Simulation summary

formula & space group & case & theory & work function [eV] \\
\hline
Nb3Ru & Cmcm & (1 1 0) slab, t_film = 10.4 Å & mBEEF & 3.6 \\